orthorhombic HfGeSi₂O₈ [Pmm2, orthorhombic], neutral H interstitial defect (Hᵢ), 24-atom host supercell, chemical potentials taken from the elemental phases
functional: PBEsol
formation enthalpy: 2.01 eV

LaYTa2O8 [P2]
functional: PBE
unit cell dimension a: 5.242 Å
lattice parameter b: 5.671 Å
c lattice constant: 5.427 Å

Sb₂Se₃ (antimony(III) selenide), Sn incorporated on the Sb sublattice (SnSb) in a sheet, site fraction 1/14
functional: PBEsol
substitution energy E_sub: -0.09 eV

monoclinic HfSn₂Se₆ [C2/m, monoclinic], 2D form, 1-layer
functional: PBE+D3(BJ)
cleavage energy: 0.37 J/m²

CaCo₂As₂, slab cut parallel to the (101) plane, ~11 Å thick, indexed on the ordered crystal's axes
functional: PBEsol
average DOS within approximately ±0.2 eV of the Fermi level: 0.700 states/eV per atom
spin polarization around the Fermi energy: 6.92 %
maximum atom-resolved spin moment: 0.168 μ_B

zinc blende cadmium selenide [F4̄3m, cubic], neutral O interstitial defect (Oᵢ), cell size N_atoms = 32
functional: HSE06@PBE
computed widest band gap in the vicinity of the Fermi level: 1.227 eV
computed electronic gap between occupied and empty levels: 1.227 eV
experimental value: undoped CdSe (zincblende, F-43m): band gap 1.7 eV (300 K)

orthorhombic GeSi₅(100) surface [Imm2, orthorhombic], film thickness: 3.9 Å, termination: H
functional: HSE06@PBE
EA: 2.65 eV

InTeI, 2D form
functional: PW91
computed widest band gap in the vicinity of the Fermi level: 1.983 eV
computed electronic gap between occupied and empty levels: 1.983 eV

lacunar spinel GaNb₄Se₈, neutral Ga self-interstitial (Gaᵢ), 26-atom host supercell, chemical potentials taken from the elemental phases
functional: PBEsol
formation enthalpy: 1.46 eV

orthorhombic ScTaN₂O [Cmmm, orthorhombic]
functional: r²SCAN+rVV10
electron band mass: 0.43 mₑ

monoclinic HfZrS₄ [C2/m, monoclinic], 2D form, 1-layer
functional: HSE06@PBE
computed band-gap energy: 2.03 eV

CdHgZn2S4 [R3m]
functional: MACE-MPA-0 (machine-learned potential)
incompressibility: 57 GPa

SnSiO4 [Cmmm], In substituting for Si, 1 in 4
functional: B3LYP
computed widest band gap in the vicinity of the Fermi level: 3.059 eV
computed electronic gap between occupied and empty levels: 0.000 eV

orthorhombic In₂GaSb₃ [Imm2, orthorhombic]
functional: PBEsol
lowest zone-center optical phonon frequency (negative if imaginary): 40.00 1/cm

trigonal In₂GaPAs₂ [P3m1, trigonal], Mg incorporated on the In sublattice (MgIn) (next to 3 As and 1 P), site fraction 1/8
functional: PBE
unit cell dimension a: 4.179 Å
c lattice constant: 10.44 Å
⟨d⟩ from the doped site to its 4 NNs: 2.566 Å
ΔV_atom/V_atom: -1.255 %

tetragonal Ba₄Hf₂ZrPbO₁₂ [I4/mmm, tetragonal]
functional: PBE
crystallographic density D_x: 7.602 g/cm3
mean NN distance: 2.272 Å
unit cell dimension a: 5.995 Å
c lattice constant: 16.98 Å
average nearest-neighbor distance around Pb (CN = 6): 2.173 Å
average nearest-neighbor distance around Zr (CN = 6): 2.094 Å